Calculated properties

Within PBEsol+D3(BJ), InGa2Al3P3As3 in No. 8 (remark: doubtful: it includes the strain energy of another functional's geometry) is found to have an enthalpy of mixing ΔH_mix from the R3m end members GaAlPAs and InAlPAs of -2.874 meV atom⁻¹.